Simulation summary

Compound, Space group, Theory, Result
Ba2SiTe4, "P21/m, No. 11", "diffusion Monte Carlo on cohesion (with LDA's fixed nodes, against r2SCAN)", correction by diffusion Monte Carlo to the cohesive energy 0.06 eV per atom
B3C10N3, "Cm, No. 8", r2SCAN meta-GGA, density 2.17 g/cm³; energy above competing phases 47 meV/atom; cohesive energy 7.29 eV/atom
Fe3K4MnO8, "P-4, No. 81", HSE06 hybrid DFT, theoretical band gap 2.80 eV
Cu3Sb4Ti3, "P-3m1, No. 164", r2SCAN+rVV10, energy of formation -0.23 eV per atom